Formula  Space group  System  Method  Result
Li2PdH4  I4/mmm  -  MACE-MPA-0+D3(BJ) (machine-learned potential)  elastic constant C44 9.69 GPa; Poisson's ratio (Hill average) 0.302
4H-GeC  P63mc  started as P63mc (form 2)  DFT-r2SCAN  bulk modulus 190 GPa